Computed values

t-HfO$_{2}$:Mg (P42/nmc) with 3.12% Mg on the cation sublattice and 1.56% charge-compensating V_O on the O sublattice (epitaxially strained to the (111) plane of the polar phase at +1% biaxial strain, in its own lowest-energy orientation, single Hf$_{31}$MgO$_{63}$ SQS) was studied in r²SCAN+rVV10 (remark: the tetragonal cell is distorted, and is tetragonal only on average), where its mass density ρ equals 10.256 g/cm^3 and its effective frequency of the polar lattice vibrations equals 213 cm^-1.
Within r²SCAN+rVV10, the P21/c monoclinic phase of Hf$_{0.5}$Zr$_{0.5}$O$_{2}$ with La dopants on 6.25% of cation sites and P co-dopants on 6.25% (no applied stress, one SQS realization with cell contents Hf$_{14}$Zr$_{14}$La$_{2}$P$_{2}$O$_{64}$) is found to have a mass density ρ of 7.476 g/cm^3 and an effective frequency of the polar lattice vibrations of 326 cm^-1.
P21/c ZrO$_{2}$ (in-plane lattice fixed to the polar phase's (001) plane at +3% biaxial strain, most stable orientation of this phase) was studied in r²SCAN+rVV10, where its mass density ρ equals 5.735 g/cm^3 and its effective frequency of the polar lattice vibrations equals 342 cm^-1.
Within r²SCAN+rVV10, Ca-Si co-doped wurtzite AlN with 16.7% Ca and 16.7% Si on the cation sites ((0001) film, -1% biaxial strain, one Al$_{32}$Ca$_{8}$Si$_{8}$N$_{48}$ SQS) is found to have a mass density ρ of 3.280 g/cm^3, an effective IR-active phonon frequency for E ⊥ c of 609 cm^-1 and an effective polar phonon frequency along c of 527 cm^-1.
Within PBEsol, randomly placed N vacancies in Mo2N (space group I41/amd) (6.2 per 100 lattice sites, or 19% of the N sites) (remark: the perfect host distorts too; even the perfect host changes shape in PBEsol, so it may not keep this structure) is found to have a ρ$_{calc}$ of 9.76 g/cm^3 and a ΔV/V$_{0}$ vs. the defect-free crystal with equal site count (uncertainty ≥ 0.5 percentage points) of -3.1 %.
Gd-doped polar orthorhombic HfO$_{2}$ (Pca2₁) with Gd on 6.25% of cation sites and charge-compensating vacancies on 1.56% of O sites ((001) film, 0% biaxial strain, one Hf$_{30}$Gd$_{2}$O$_{63}$ SQS) was studied in r²SCAN+rVV10, where its mass density ρ equals 10.324 g/cm^3 and its effective frequency of the polar lattice vibrations equals 303 cm^-1.
Randomly distributed Ge_Si substitutional defects in MoSi$_{2}$ (space group I4/mmm) (5.8 defects per 100 lattice sites, i.e. 9% of the Si sublattice) was studied in PBEsol, where its ρ$_{calc}$ equals 6.61 g/cm^3 and its ΔV/V$_{0}$ vs. the defect-free crystal with equal site count (uncertainty ≥ 0.5 percentage points) equals 1.0 %.
Within PBEsol, randomly distributed W_Al substitutional defects in RuAl (space group Pm$\bar{3}$m) (2.8 defects per 100 lattice sites, i.e. 6% of the Al sublattice) is found to have a ρ$_{calc}$ of 8.56 g/cm^3 and a ΔV/V$_{0}$ vs. the defect-free crystal with equal site count (uncertainty ≥ 0.5 percentage points) of 0.7 %.